Task: estimate the MS0 result for PtTa (Pmma, no. 51).
Answer: density of states within about 0.2 eV of the Fermi level 0.754 states/eV per atom and mean Fermi velocity 4.068 10⁵ m/s

Q: What does hybrid DFT (HSE06) give for CuV2O6 (P-1)?
A: The calculated band gap is 3.30 eV.

Q: What does HSEsol give for Ni₃SbSn₂ (110) (Cmcm, no. 63) (5.9 Å film)?
A: The calculated band gap is 0.00 eV.

Q: What does HSEsol give for a (11-20)-oriented film of BeP₂Rb₄ (about 9 Å thick (on the ordered crystal's own axes), with Cd for the outermost Be)?
A: The electron affinity is 2.07 eV.

Q: What does DFT-LDA give for a neutral Zn-on-Sc antisite (4-fold site) in Sc2ZnO4 (R3m) (28-atom cell, from the pure elements) (remark: doubtful: it includes the strain energy of another functional's geometry)?
A: The formation energy is 7.02 eV.

Q: What does MACE-MPA-0 (machine-learned potential) give for Co₅Pt₂ (C2/m, no. 12)?
A: The volume is 12.5 Å³ per atom.

Task: estimate the DFT (PBEsol) result for a neutral Te-on-Se antisite in K2Sb2SeTe3 (P1) (32-atom cell).
Answer: largest shift of a host atom 0.434 Å

Task: estimate the hybrid DFT (HSE06) result for a selenium-for-oxygen substitution (site 3 of 3) in Ta₂O₅ (tantalum pentoxide) (Cmmm, no. 65) (5% Se).
Answer: lattice constant a 3.779 Å, lattice constant b 13.71 Å, lattice constant c 3.785 Å, mean distance from the doped site to its 2 nearest neighbours 2.662 Å and change in volume per atom 1.876 %

Q: What does r2SCAN+D4 give for AuBrCa₂O₂ (11-20) (R-3m, no. 166) (5.7 Å film)?
A: The electron affinity is 1.83 eV.

Task: estimate the hybrid DFT (HSE06) result for the (100) surface of MnAuZn2 (I-4m2) (4.0 Å film).
Answer: work function 3.98 eV

Task: estimate the hybrid DFT (HSE06) result for a tellurium-for-sulfur substitution in CdSSeZn (P-4m2, no. 115) (1 in 8) (remark: doubtful: it includes the strain energy of another functional's geometry).
Answer: substitution energy 0.69 eV

Q: What does hybrid DFT (HSE06) give for Pt₂SnY (10-10) (P6₃/mmc, no. 194) (3.9 Å film)?
A: The calculated band gap is 0.00 eV.

Task: estimate the DFT (r2SCAN) result for In substituting for Sn in BaAu2SnS4 (C2221) (1 in 4).
Answer: lattice constant a 6.753 Å, lattice constant b 11.07 Å, lattice constant c 11.01 Å, mean distance from the doped site to its 4 nearest neighbours 2.491 Å and change in volume per atom -1.527 %

Task: estimate the r2SCAN+rVV10 result for a sheet of CoI3 (C2/m) (2 layers).
Answer: electron affinity 4.68 eV

Task: estimate the DFT-LDA result for BrCl₃Nb (C2/m, no. 12).
Answer: volume 22.4 Å³ per atom

Q: What does DFT (r2SCAN) give for Hg₄MgSeTe₄ (010) (Imm2, no. 44) (6.8 Å film)?
A: The electron affinity is 4.25 eV.

Task: estimate the SevenNet-0 (machine-learned potential) result for Zn4PS2Cl (I4/mmm).
Answer: volume 18.3 Å³ per atom

Task: estimate the PBEsol+D3 result for a 2D form of AsClSe (C2/m, no. 12) (2 layers).
Answer: cleavage energy 0.39 J/m²

Task: estimate the DFT-LDA result for a (11-20) film of NiAuSnSb (about 10 Å thick (on the ordered crystal's own axes)).
Answer: density of states within about 0.2 eV of the Fermi level 0.532 states/eV per atom

Task: estimate the hybrid DFT (HSE06) result for Br₆Fr₂Nb (110) (Fm-3m, no. 225) (11.4 Å film).
Answer: work function 4.40 eV

Task: estimate the PBEsol+D3(BJ) result for Bi₂CaF₈ (I4/mmm, no. 139) (remark: doubtful).
Answer: hole mass (harmonic mean over directions) 3.934 m_e

Task: estimate the HSE03 result for 1T-PdS2 (P-3m1).
Answer: density of states within about 0.4 eV of the Fermi level 0.234 states/eV per atom

Task: estimate the hybrid DFT (HSE06) result for Hf₂Si₂W (100) (P4/mbm, no. 127) (9.9 Å film).
Answer: density of states within about 0.2 eV of the Fermi level 0.568 states/eV per atom

Task: estimate the DFT-LDA result for Ta3Nb3In2 (I4mm) (remark: doubtful: it includes the strain energy of another functional's geometry).
Answer: energy of mixing from Ta3In and Nb3In in the P4/mmm structure -10.05 meV/atom